{"compound": "NiPt3Zn4", "space_group": "I4/mmm", "method": "r2SCAN", "ρ_calc [g/cc]": 13.83, "E_hull (compound itself excluded from the hull) [meV/atom]": 10, "cohesive energy E_c [eV atom⁻¹]": 3.98, "D(E_F) [per eV per atom]": 0.23}
{"compound": "LiBiO2(OH)2", "space_group": "P2_1/c", "method": "r2SCAN+D4", "ρ_calc [g/cc]": 6.27, "E_hull (compound itself excluded from the hull) [meV/atom]": -1}